Computed values

crystal & system & theory & remark & lattice thermal conductivity (LTC) with 1 × 10^17 defects/cm^3 at T = 300 K [W/(m·K)] & 300 K lattice thermal conductivity at a defect density of 1E18 cm-3 [W/(m·K)] & phonon contribution to the thermal conductivity at 300 K with 1 × 10¹⁹ defects per cm³ [W/(m·K)] & phonon thermal conductivity at 300 K and a defect density of 1 × 10²⁰ cm⁻³ [W/(m·K)] \\
\hline
4H-carborundum & substitutional niobium impurity at the carbon site (Nb$_{\mathrm{C}}$), 4H polytype, quasi-cubic (k) C site, charge +2, 1 unpaired electron, Nb relaxed off the site, no free-carrier scattering, averaged over directions & PBEsol (partly with r2SCAN force constants) + T-matrix and Boltzmann transport & the same calculation in r2SCAN missed its lab check on dopants that give free carriers; the defect's scattering is probably a little low; leaves out scattering by the defect's spin or reorientation; from a small supercell, whose images affect the defect strongly & 420 & 385 & 269 & 124 \\